SiO2 (amorphous, Si-CH3 coverage 4.1 nm⁻²), O atom (in C11H20O2; bonded to C, and to Si of the surface; accepting an H bond from O) of reacted 2,2,6,6-tetramethyl-3,5-heptanedione (enol) (turned into C12H23O2 (with CH3 from the slab, on Si)), adsorbate coverage of 0.34 per nm²
functional: PBEsol ΔSCF on r2SCAN+rVV10 geometries
remark: its lab check passed, but had no case like this; one small patch, and a learned potential made the glass; other products may be lower
O 1s core ionization energy (relative to the vacuum level of the surface with no adsorbate, calibrated using one experimental peak): 537.21 eV
ΔBE(O 1s) vs. the substrate peak: -0.09 eV

Ir(111)-(2×2)-O (θ = 1/4, fcc sites), O atom (in C4H10AlO; bonded to C and Al, and to Ir of the surface) of reacted AlMe2(OiPr) (split into C4H10AlO (on Ir and O) and CH3 (on O)), adsorbate coverage of 0.98 per nm²
functional: RPBE ΔSCF on r2SCAN+rVV10 geometries
remark: its lab check passed, but had no case like this; other products may be lower
O 1s XPS peak position on a Fermi-referenced binding-energy scale calibrated with one measured line: 530.87 eV

amorphous InGaZnO4 with 6.9 OH per nm², surface O atom (bonded to H and Ga, and to Zr of the adsorbate; donating an H bond to O; 0.5 Å below the adsorbate-free surface's top heavy atom) beside reacted ZrCp(NMe2)3 (turned into C11H24N3Zr (with H from the slab, on Ga and O)), coverage 0.86 per nm²
functional: r2SCAN ΔSCF on r2SCAN+rVV10 geometries
remark: its lab check passed, but had no case like this; one small patch, and a learned potential made the glass; the surface is metastable, as it has a lower form; other products may be lower
O 1s core ionization energy (relative to the vacuum level of the surface with no adsorbate, calibrated using one experimental peak): 536.57 eV
ΔBE(O 1s) vs. the substrate peak: 2.02 eV
O 1s CLS in the initial-state approximation, relative to the substrate peak: 1.14 eV
O 1s final-state shift vs. the substrate line: 0.88 eV

bare (0001) surface of α-Al2O3, surface O atom (bonded to 3 Al, and to Zr of the adsorbate; 0.1 Å below the adsorbate-free surface's top heavy atom; one of 2 alike) beside intact adsorbed ZrCp(NMe2)3, adsorbate coverage of 0.73 per nm²
functional: r2SCAN ΔSCF on r2SCAN+rVV10 geometries
remark: its lab check passed, but had no case like this; partly dissociated, with a bond stretched by over 18%; at best metastable, as a reacted form is lower
O 1s core ionization energy (relative to the vacuum level of the surface with no adsorbate, calibrated using one experimental peak): 535.44 eV
ΔBE(O 1s) vs. the substrate peak: 0.10 eV
O 1s CLS in the initial-state approximation, relative to the substrate peak: 0.17 eV
O 1s final-state shift vs. the substrate line: -0.07 eV

hydroxylated m-HfO2(001) slab with 7.6 bridge-bonded OH per nm² of surface, surface O atom (bonded to H and 2 Hf, and to Hf of the adsorbate; 0.3 Å above the adsorbate-free surface's top heavy atom) beside reacted Hf(NMe2)4 (turned into C8H25HfN4 (with H from the slab, on Hf and O)), adsorbate coverage of 0.95 per nm²
functional: r2SCAN ΔSCF on r2SCAN+rVV10 geometries
remark: its lab check passed, but had no case like this; other products may be lower
O 1s core ionization energy (relative to the vacuum level of the surface with no adsorbate, calibrated using one experimental peak): 536.86 eV
ΔBE(O 1s) vs. the substrate peak: 1.55 eV
O 1s CLS in the initial-state approximation, relative to the substrate peak: 0.75 eV
O 1s final-state shift vs. the substrate line: 0.80 eV

SiO2 on Si(001), mean line of the regular O atoms inside the amorphous SiO2 in a stack
functional: PBEsol ΔSCF on HSE06 geometries
remark: one small model of the interface
depth of the O 1s core level below the Si valence band maximum, calibrated using one measured XPS peak: 532.79 eV

Si(100)-p(2×2) (clean, buckled dimers), O atom (bonded to H and C) of intact adsorbed EtCOOH, adsorbate coverage of 0.85 per nm²
functional: HSE06 ΔSCF on r2SCAN+rVV10 geometries
O 1s core ionization energy (relative to the vacuum level of the surface with no adsorbate, calibrated using one experimental peak): 537.13 eV

structurally distorted (100)-oriented cubic TaN with a bare surface, O atom (bonded to Mo, and to Ta of the surface; one of 2 alike) of intact adsorbed MoO2Cl2, adsorbate coverage of 0.65 per nm²
functional: RPBE ΔSCF on r2SCAN+rVV10 geometries
remark: its lab check passed, but had no case like this; the thin slab distorts; the surface is metastable, as it has a lower form; the slab is probably too thin, so it may be 0.4 eV off
O 1s XPS peak position on a Fermi-referenced binding-energy scale calibrated with one measured line: 530.13 eV

clean (110) surface of RuAl, O atom (in C5MoO5; bonded to C and Mo) of reacted Mo(CO)6 (split into C5MoO5 (on Al and Ru) and CO (on Al and Ru)), adsorbate coverage of 1.00 per nm²
functional: PBEsol ΔSCF on r2SCAN+rVV10 geometries
remark: its lab check passed, but had no case like this; other products may be lower
O 1s XPS peak position on a Fermi-referenced binding-energy scale calibrated with one measured line: 531.14 eV

amorphous HfO2 between TiN(001) electrodes, O atom (bonded to 2 Hf at 2.00 Å and 1 Ti at 2.04 Å; 2.9 Å from the defect's centre; 2.0 Å into the amorphous HfO2 from the electrode's outer plane) at O on N's site (in the electrode's outer plane) in a stack
functional: PBEsol ΔSCF on r2SCAN geometries
remark: atoms' shifts narrowly missed their lab check; one small model of the interface; the stack has a lower, rebuilt form; the oxide's binding energies are probably too high
Fermi-level-referenced O 1s binding energy (calibrated with one measured line): 530.98 eV

amorphous Al2O3 capacitor with Mo(110) electrodes and 6.2 excess O atoms per nm², O atom (bonded to 3 Al at 1.72 to 1.82 Å; 2.4 Å from the defect's centre; 3.5 Å into the amorphous Al2O3 from the electrode's outer plane) at an O vacancy (3.9 Å into the amorphous Al2O3 from the electrode's outer plane) in a stack
functional: r2SCAN ΔSCF
remark: atoms' shifts narrowly missed their lab check; one small model of the interface; the stack has a lower, rebuilt form; includes a wider rearrangement of the stack; the oxide's binding energies are probably too high
Fermi-level-referenced O 1s binding energy (calibrated with one measured line): 532.70 eV

hydroxylated β-Ga2O3(010), with 5.8 terminal OH and 5.8 bridging OH per nm², O atom (in ClMoO2; bonded to Mo) of the adsorbed product of the step O-H* + MoO2Cl2 → O-MoO2Cl* + HCl, coverage 0.73 per nm²
functional: HSE06 ΔSCF on r2SCAN+rVV10 geometries
remark: its lab check passed, but had no case like this; the product may have lower forms
O 1s core ionization energy (relative to the vacuum level of the surface with no adsorbate, calibrated using one experimental peak): 536.30 eV
ΔBE(O 1s) vs. the substrate peak: 0.55 eV

TaN(001)/a-Al2O3/TaN(001) (+4.8 O/nm²), mean line of the regular O atoms 3 to 5.5 Å from the metal in the amorphous Al2O3 in a stack
functional: LAK ΔSCF on r2SCAN geometries
remark: one small model of the interface; the stack has a lower, rebuilt form; the oxide's binding energies are probably too high
Fermi-level-referenced O 1s binding energy (calibrated with one measured line): 532.11 eV

adsorbate-free Mo(110), O atom (bonded to C, and to 2 Mo of the surface; one of 2 alike) of intact adsorbed tricarbonyl(1,3-cyclohexadiene)ruthenium, adsorbate coverage of 0.89 per nm²
functional: RPBE ΔSCF on r2SCAN+rVV10 geometries
remark: its lab check passed, but had no case like this
O 1s XPS peak position on a Fermi-referenced binding-energy scale calibrated with one measured line: 531.37 eV

hydroxylated m-ZrO2(-111) slab with 4.5 bridge-bonded OH per nm² of surface, surface O atom (bonded to 2 H and Zr; donating an H bond to O; 0.9 Å above the adsorbate-free surface's top heavy atom) beside reacted MeSO3H (split into CH3O3S (on Zr) and H (on O)), adsorbate coverage of 0.75 per nm²
functional: HSE06 ΔSCF on r2SCAN+rVV10 geometries
remark: its lab check passed, but had no case like this; other products may be lower
O 1s core ionization energy (relative to the vacuum level of the surface with no adsorbate, calibrated using one experimental peak): 538.72 eV
ΔBE(O 1s) vs. the substrate peak: 4.09 eV

clean (100) surface of TiN, O atom (bonded to S, and to Ti of the surface) of intact adsorbed MeSO3H, adsorbate coverage of 0.86 per nm²
functional: PBEsol ΔSCF on r2SCAN+rVV10 geometries
remark: its lab check passed, but had no case like this; at best metastable, as a reacted form is lower
O 1s XPS peak position on a Fermi-referenced binding-energy scale calibrated with one measured line: 534.00 eV

Ru(0001), with a quarter layer of O in hcp hollows (2×2), surface O atom (bonded to 3 Ru, and to Hf of the adsorbate; 0.2 Å above the adsorbate-free surface's top heavy atom) beside intact adsorbed HfCl4, coverage 0.99 per nm²
functional: RPBE ΔSCF on r2SCAN+rVV10 geometries
remark: its lab check passed, but had no case like this
O 1s XPS peak position on a Fermi-referenced binding-energy scale calibrated with one measured line: 530.82 eV

anatase TiO2(001) hydroxylated to 4.7 terminal OH groups/nm², surface O atom (bonded to 3 Ti; 3.5 Å below the surface's top heavy atom)
functional: r2SCAN ΔSCF on r2SCAN+rVV10 geometries
remark: the real surface's full reconstruction is left out
vacuum-referenced O 1s core-level binding energy calibrated against one experimental peak: 535.63 eV

gaseous (hexafluoroacetylacetonato)(vinyltrimethylsilane)copper (Cu(hfac)(vtms)), O atom (bonded to C and Cu; one of 2 alike), free gas-phase molecule
functional: RPBE ΔSCF on r2SCAN+rVV10 geometries
remark: its lab check passed, but lacked some of these elements
vacuum-referenced O 1s core-level binding energy calibrated against one experimental peak: 537.94 eV
O 1s chemical shift referenced to the oxygen atom bonded to 2 H in the free H2O molecule: -1.96 eV

β-Si3N4(0001) surface with 6.0 NH2 and 6.0 NH groups per nm², O atom (in C13H17HfO; bonded to C and Hf; accepting an H bond from N) of the adsorbed product of the step N-H* + Hf(MeCp)2Me(OMe) → N-Hf(MeCp)2(OMe)* + CH4, adsorbate coverage of 0.67 per nm²
functional: PBEsol ΔSCF on r2SCAN+rVV10 geometries
remark: its lab check passed, but had no case like this; the product may have lower forms
O 1s core ionization energy (relative to the vacuum level of the surface with no adsorbate, calibrated using one experimental peak): 535.72 eV